compound; symmetry; case; functional; remark; result
Mo(C6H6)(a) → Mo(a) + C6H6(a) on the (110) face of molybdenum; -; -; harmonic transition-state theory on optB88-vdW//rev-vdW-DF2; the same calculation in rev-vdW-DF2 missed its lab check on barriers; "base-10 logarithm of the forward reaction rate constant in s⁻¹ at 200 °C 9.4; base-10 logarithm of the forward reaction rate constant in s⁻¹ at 300 °C 10.0; base-10 logarithm of the forward reaction rate constant in s⁻¹ at 400 °C 10.5; log₁₀(k_−1/s⁻¹), reverse step, per site with θ = 1 for each reacting adsorbate, T = 300 °C 9.3"
gas-phase reaction between InF3 and atomic H yielding InF2 and HF by abstraction; -; -; r2SCAN-D4//ωB97X-D3(BJ); the same calculation in ωB97M-V missed its lab check on activation energies; ΔH‡(298 K) relative to separated reactants on the doublet surface -24.9 kJ mol⁻¹
amorphous-phase Ga2O3; -; "O atom (bonded to 3 Ga; 3.85 Å from the defect) at an O vacancy (charge 0; the missing O was bonded to 4 Ga; nearest metals Ga at 1.4 Å, Ga at 2.0 Å, Ga at 2.1 Å, Ga at 2.2 Å and Ga at 3.4 Å)"; HSE06 on r2SCAN geometries; "such values missed their lab check; a learned potential made the glass"; C_Q(¹⁷O) 5.88 MHz
amorphous indium gallium zinc oxide with an atomic ratio of In:Ga:Zn = 10:1:1; -; "O atom (bonded to 2 In and 2 Zn; 3.97 Å from the defect) at an O vacancy (charge +2; the missing O was bonded to 2 In and 1 Ga; nearest metals In at 2.0 Å, In at 2.2 Å, Ga at 2.3 Å, In at 3.6 Å and Zn at 3.8 Å)"; LAK on r2SCAN geometries; "such values missed their lab check; a learned potential made the glass; includes a lasting rearrangement of the glass"; C_Q(¹⁷O) 2.17 MHz
diffusion of the As interstitial or interstitialcy along the Σ7 (321)[-111] symmetric tilt grain boundary in diamond-cubic Si; -; charge state 0; DD-PBE0; not checked against measurements; segregation energy relative to the same defect in bulk Si (negative = favorable) -3.20 eV
quartz (SiO2); P3221; point defect H_i, charge 0, spin 1/2, about C2 symmetry, nucleus: O with 2 Si at 1.61 to 1.62 Å, 2.42 Å from the atom with the most spin, mean of 2 alike; DFT-HSE06; this charge is never the stable one; "¹⁷O principal hyperfine coupling constant (smallest in magnitude) -4.40 MHz; principal component of A(¹⁷O) with the second-largest magnitude -4.44 MHz; largest-magnitude principal value of the ¹⁷O hyperfine tensor -18.7 MHz; core correction A_1c to the ¹⁷O Fermi-contact hyperfine coupling 3.48 MHz"
freestanding Hf0.5Zr0.5O2 membrane with (112) faces and 8 cation layers, derived from the tetragonal P42/nmc polymorph; -; indices defined for lattice constants 3.6, 3.6, 5.2 Å, hafnium and zirconium occupying alternate planes, double-sided adsorption with 5 H2O per side in a 37 Å² cell; r2SCAN+rVV10; "not checked against measurements; the film left that phase as it relaxed, and what it became depends on the search"; "avg. bond length of surface O (CN = 3) 2.09 Å; mean net Bader charge of surface O coordinated to 3 metal atoms -1.31 e; mean surface M–(μ_1-OH) distance 2.13 Å; ⟨q_Bader⟩ of μ_1-OH at the surface -0.69 e; average metal–OH bond length of surface μ_2-OH 2.19 Å; average Bader charge per surface OH group with 2 cation neighbors -0.70 e"
octafluorocyclobutane adsorbed on bare Si0.5Ge0.5(100), with buckled dimers (p(2×2)); -; non-dissociative adsorption, θ = 0.82 nm⁻²; r2SCAN+rVV10; one random arrangement of the alloy; nearest nonbonded approach of adsorbate F to surface Si 3.34 Å
TiN; Fm-3m; freestanding 1.48-nm-thick (100)-oriented thin film, 7 monolayers, 300 K, transport along [011]; DFT-r2SCAN; not checked against measurements; "ballistic conductance per unit width for a Fermi level shift of -0.2 eV 21.2 G₀/nm; ballistic conductance per unit width for a Fermi level shift of -0.1 eV 22.5 G₀/nm; ballistic conductance per unit width for a Fermi level shift of +0.1 eV 25.6 G₀/nm; ballistic conductance per unit width for a Fermi level shift of +0.2 eV 27.1 G₀/nm"
amorphous indium gallium zinc oxide with an atomic ratio of In:Ga:Zn = 5:1:3; -; "Ga atom (neighbours O at 1.82, 1.83 and 1.88 Å; nearest metal Ga at 3.04 Å; 1.84 Å from the defect) with the most spin in its sphere at an O vacancy (charge +1; the missing O was bonded to 1 Ga and 2 Zn; nearest metals Ga at 1.8 Å, Zn at 2.0 Å, Zn at 2.2 Å, In at 2.9 Å and Ga at 3.4 Å)"; LAK on r2SCAN geometries; "not checked against measurements; a learned potential made the glass; the isotropic part lacks core polarization; this form is never the stable one in HSE06"; "⁶⁹Ga isotropic HFC constant 918 MHz; ⁶⁹Ga principal HFCC (smallest in magnitude) 863 MHz; intermediate-magnitude principal value of the ⁶⁹Ga hyperfine tensor 865 MHz; largest-magnitude principal value of the ⁶⁹Ga hyperfine tensor 1025 MHz"
TiO2 (anatase, 8 f.u.) with 2 of the Ti sites occupied by La and 1 of the O sites vacant; -; most favorable arrangement found, P1 symmetry, no external stress, a ≤ b in the ideal anatase frame; PBEsol on r2SCAN+rVV10 geometries; "not checked against measurements; the anatase cell is probably only metastable; the anatase cell is partly reconstructed"; "site-averaged aa component of the O Born effective charge tensor -2.79 e; avg. O Born effective charge (BEC, bb component) -2.48 e; site-averaged BEC of O along c -2.52 e"
an isolated pair of neutral Cd and Pt atoms; -; lowest electronic state found, relative to the separate atoms; scalar-relativistic Hartree-Fock; not checked against measurements; "pair interaction energy at an interatomic distance of 0.4 Å 8275.3 eV; pair interaction energy at an interatomic distance of 0.45 Å 5747.6 eV; pair interaction energy at an interatomic distance of 0.5 Å 4119.2 eV; pair interaction energy at an interatomic distance of 0.6 Å 2269.7 eV; pair interaction energy at an interatomic distance of 0.7 Å 1304.7 eV; pair interaction energy at an interatomic distance of 0.8 Å 766.3 eV"
amorphous InGaZnO4 generated with a cooling rate of 3 K/ps; -; 24 Zn atoms, melt-quench model no. 3, without defects; r2SCAN with semicore states; "such values missed their lab check; a learned potential made the glass"; "mean absolute ⁶⁷Zn quadrupolar coupling constant C_Q over all sites 25.0 MHz; mean abs(C_Q) of ⁶⁷Zn (18 sites, Zn–O CN = 4) 25.9 MHz; mean abs(C_Q) of ⁶⁷Zn (6 sites, Zn–O CN = 5) 22.1 MHz"
[TeCl3(OH)(H2O)] in aqueous solution; -; dist. sq. pyramidal, mult. = 1; B3LYP-D4/C-PCM with no outer waters; -; "length of the shortest Te–Cl bond 2.436 Å; max. Te-Cl bond distance 2.555 Å; Te–OH bond length 1.958 Å; Te–O_w bond distance 2.478 Å"
gas-phase dissociative electron attachment e⁻ + HfEtCl2 → HfEtCl + Cl⁻; -; -; PBE0-D3(BJ)//ωB97X-D3(BJ); "not checked against measurements; the spin-orbit correction may lower a closed shell slightly too much"; thermochemical reaction threshold ΔE(0 K) 1.82 eV
Ni3Si; Pm-3m; stoichiometric crystal; r2SCAN + transition-state theory with r2SCAN vibrations; "this method missed its lab check on diffusion in compounds; uses lower magnetic states in which it wasn't relaxed"; "Arrhenius activation energy of the Si net-transport diffusion coefficient (not the tracer one) at 300 °C 3.45 eV; log10 D_Si (cm²/s) at 100 °C, net transport, not tracer -46.3; log10 D_Si (cm²/s) at 300 °C, net transport, not tracer -30.0; log10 D_Si (cm²/s) at 400 °C, net transport, not tracer -25.5; pre-exponential factor of the net-transport (not tracer) diffusion coefficient of Si 2 cm²/s; activation volume describing the pressure dependence of the net-transport, non-tracer diffusivity of Si 1.02 atomic volumes"